compound & system & method & remark & ΔE_a,app (covered − clean), with gas-phase reference states [eV] \\
\hline
dissociation step H2(a) → 2 H(a) over Ru(10-15) with a Cp ligand density of 2.4 nm⁻² & 1.69 nm² cell & rev-vdW-DF2 & this method missed its lab check on clean surfaces' barriers; the search may have missed a lower arrangement of the layer; the clean surface's cell may differ in width & -0.03 \\
reaction Mo((CH3)3CN)2(N(CH3)2)2* → Mo((CH3)3CN)2(CH3NCH2)(N(CH3)2)* + H* on Mo(110) precovered with 24.0 B per nm² & 1.75 nm² cell & rev-vdW-DF2 & this method missed its lab check on clean surfaces' barriers; the barrier may be too high, as the path starts above the reactants' lowest state; the search may have missed a lower arrangement of the layer; it binds differently on the clean surface; the clean surface's cell may differ in width & 2.00 \\
reaction Ir(acac)3* + O* → Ir(CH3C(O)CC(CH3)O)(acac)2* + OH* on Ir(111) precovered with 5.0 O per nm² & 1.61 nm² cell, acac: acetylacetonate & r2SCAN+rVV10//rev-vdW-DF2 & the same calculation in rev-vdW-DF2 missed its lab check on clean surfaces' barriers; the barrier may be too high, as the path starts above the reactants' lowest state; the clean surface was searched harder than the layer; the clean surface's cell may differ in width & 0.55 \\
the reaction C2H2* → 2 CH* on Rh(111) precovered with 23.8 B per nm² & 1.01 nm² cell & rev-vdW-DF2 & this method missed its lab check on clean surfaces' barriers; the layer has a lower arrangement that the search missed; the surface itself rearranges; counts from the reactant's rearranged layer; the top may be too high, as its layer is in a higher form than the reactant's; the clean surface's value is doubtful & -0.25 \\
reaction Ti(N(CH3)2)4* → Ti(N(CH3)2)3* + N(CH3)2* on Si-terminated C54-TiSi2(111) precovered with 17.6 Ti per nm² & 1.82 nm² cell & RPBE//rev-vdW-DF2 & the barrier may be too high, as the path starts above the reactants' lowest state; the program warned about an electronic state; the clean surface was searched harder than the layer; it binds differently on the clean surface & -0.61 \\
reaction Ni(Cp)* → Ni* + (Cp)* on Al/Ni-terminated NiAl(110) precovered with 12.8 Al per nm² & 0.94 nm² cell & rev-vdW-DF2 & this method missed its lab check on clean surfaces' barriers; the barrier may be too high, as the path starts above the reactants' lowest state; the saddle is mainly another motion than the bond's breaking; it binds differently on the clean surface & -1.48 \\